First-principles data

formula; space group; theory; result
TaRuPt4; #216; HISS; atomic volume 15.9 Å^3/atom
SnTi2Te6; #12; rVV10; bulk modulus B0 30 GPa
Mg2Zn2S2SeTe; #6; vdW-DF3-opt1; "directionally averaged hole effective mass (harmonic mean) 0.381 m0; enthalpy of mixing ΔH_mix from the Pm end members Zn4S2SeTe and Mg4S2SeTe -1.119 meV atom⁻¹"
LaMnFeGe2; I-4m2; HSE03; calculated VBM–CBM gap 0.00 eV